Simulation summary

rev-vdW-DF2//r²SCAN+rVV10 gives the etch step (*O)SiF3 + HF(g) + H2O(g) → *OH + H2O(g) + SiF4(g) (HF breaking the last Si-O back bond, with H2O as the proton's relay; once the site has reacted with 2 HF) on amorphous SiO2 with 4.1 OH per nm² (at a site where one Si atom starts bonded to F at 1.57, F at 1.57, F at 1.57, O at 1.59 Å, 1.45 nm² cell) (remark: not checked against measurements; one patch of a glass that a learned potential made; one site of one small amorphous model; the surface is metastable, as it has a lower form) a co-adsorption energy of both molecules before reaction (negative if bound) of -1.45 eV, a net reaction energy including product desorption, relative to the separated reactants of -0.11 eV, a ΔE_rxn (separated reactants → separated products, most favourable site found) of -0.11 eV, a reaction energy to the adsorbed products, referenced to the separated reactants, excluding desorption of -0.99 eV and a total desorption energy of both gaseous products of 0.88 eV.
r²SCAN + Boltzmann transport with a constant relaxation time gives tetragonal WSi2 (I4/mmm) (r2SCAN structure) (remark: this method missed its lab check on Hall coefficients for a constant mean free path) an ordinary low-field Hall coefficient RH for B ∥ a at 295 K (negative for electrons) of -8.80 ×10⁻¹⁰ m³/C, a low-field ordinary RH (295 K, H ∥ c) of 37.6 ×10⁻¹⁰ m³/C and an orientationally averaged weak-field ordinary Hall coefficient at 295 K of 6.66 ×10⁻¹⁰ m³/C.
hybrid DFT (HSE06) predicts that an O vacancy in a stack of orthorhombic Hf0.5Zr0.5O2 between W(001) electrodes (4.1 Å from the electrode's outer plane at interface 1, in the orthorhombic Hf0.5Zr0.5O2, at a site bonded to 1 Hf + 2 Zr, 7.5×10¹³ per cm²) (remark: one site in one model; not checked against measurements) has a defect formation energy, EF set by the metal electrode, μ from the total energy of the O₂ molecule of 6.19 eV, a reaction energy for O scavenging from this site by the electrode, interstitial incorporation in its interior (negative = exothermic) of 6.24 eV and a ΔE(O: this site → nearer interface), negative if favorable of 1.52 eV.
r²SCAN on r²SCAN+rVV10 geometries predicts that the reaction Hf-O + HBr → Hf-Br + H-O of one molecule with one Hf-O bond in amorphous HfO2 (at one 1.92 Å bond picked for a low transition state, with the attacked Hf bonded to 7 O, and the leaving O to 2 Hf at an angle of 113° to the bond) (remark: the same calculation in r2SCAN+rVV10 missed its lab check on reaction energies; a learned potential made the glass; other bonds change too; the search is unsure in glasses with a metal; the molecule falls apart with no barrier; the attacked bond doesn't fully break) has an E(product) − E(empty glass) − E(free molecule) of 0.26 eV.
a mean-field microkinetic model on r²SCAN+rVV10//rev-vdW-DF2 (worse than guessing on published processes) gives thermal ALD of RuSi on Ru/Si-terminated CsCl-type RuSi(110) from Ru(Me-amd)2(CO)2, then SiH3N(CH3)2 (doses: 10 Pa for 2 s then 100 Pa for 10 s, with 5 s purges, Me-amd: N,N'-dimethylacetamidinate) (remark: this model missed its lab check; growth from the precursor alone may be false; the model has no sink for the precursor's carbon, so any that stays limits growth; self-limited growth, off the film's composition, with solid C favoured) a net growth per cycle (GPC) of Ru at 400 °C of 0.29 atoms/nm² and a net growth per cycle (GPC) of Si at 400 °C of 0.44 atoms/nm².
r²SCAN + Boltzmann transport with a constant mean free path predicts that orthorhombic AlHf₃N (Cmcm) (r2SCAN structure, axes a < c < b) (remark: this method missed its lab check; so anisotropic that a polycrystal's value can lie far from the mean) has a Hall carrier density at 295 K from the absolute value of the average Hall coefficient of 1.38 ×10²² cm⁻³ and a 295 K Hall mobility per nm of MFP of 2.94 cm²/(V s).
PW6B95-D3(BJ)//ωB97X-D3(BJ) gives the gas-phase protolysis Ti(N(CH3)2)4 + HCl → Ti(N(CH3)2)3Cl + HN(CH3)2 (remark: the same calculation in ωB97M-V missed its lab check on transition metals' reaction enthalpies) a ΔrH(298 K) of -111.1 kJ mol⁻¹.
BEEF-vdW on rev-vdW-DF2 geometries predicts that an ordered monolayer of the carboxylic acid C5H10O2 (R-COOH → RCOO* + H*, R = butyl, H* on a surface anion) on uncoated Cu₂O(111) substrate (remark: not checked against measurements; a non-stoichiometric surface may be more stable; a small difference, which magnifies errors; at one density or more, not every molecule is bonded to the surface; at one density or more, protons moved, so the layer isn't quite the equation's product; at one density or more, includes a rearrangement of the surface) has a ΔE per added molecule (3.23 → 4.84 molecules/nm², ΔE < 0 favorable) of -0.9 eV.
HSE06 on r²SCAN geometries predicts that an In atom (bonded to 5 O and 1 H; to 6 O without the defect; 2.10 Å from the defect) at an O vacancy holding one H (charge +1; as H on metal; the missing O was bonded to 3 In and 1 Zn; nearest metals Zn at 1.9 Å, In at 2.1 Å, In at 2.2 Å, In at 2.4 Å and In at 3.6 Å) in amorphous In-Ga-Zn oxide (In:Ga:Zn = 4:1:1) (remark: such values missed their lab check, which had only other elements; a learned potential made the glass; the sign means little, as η is near 1) has an indium-115 quadrupolar coupling C_Q of 146 MHz.
r²SCAN+rVV10 gives Cu5 cluster on W(110) (lowest flat-lying form) a minimum Cu-Cu interatomic distance in the cluster of 2.51 angstrom, a distance to the nearest surface W atom of 2.44 angstrom, a total Bader charge of the cluster of -1.04 e, a Hirshfeld net spin population N↑ − N↓ of the cluster of 0.0 μ_B and an adhesion energy from a single-point free-cluster reference at the supported geometry (positive if bound) of 12.89 eV.
HSE06-D3(BJ)//r²SCAN+rVV10 with a ωB97M-V cluster correction gives the etch step (*Ge)2(*SiH)GeH + F(g) → (*Ge)2(*SiH)Ge• + HF(g) (F• taking H) on Si₀.₅Ge₀.₅(100)(2×1) with two H per dimer (one on each atom) (1.22 nm² cell) (remark: not checked against measurements; one random arrangement of the alloy) an energy of the separated products relative to the separated reactants of -2.78 eV, an E(adsorbed products) − E(separated reactants) of -2.95 eV and an energy required to desorb the volatile reaction product of 0.17 eV.
binary-encounter-Bethe (BEB) theory on Hartree-Fock orbitals with an ωB97M-V threshold gives gaseous MoCl5(SMe) (name: pentachloro(methanethiolato)molybdenum) (remark: not checked against measurements; its ionization threshold is unsure; Hartree-Fock's electronic state may differ from DFT's; spin-contaminated) a maximum total ionisation cross section by electron impact of 25.1 Å² and an electron energy at which the ionization cross section peaks of 72 eV.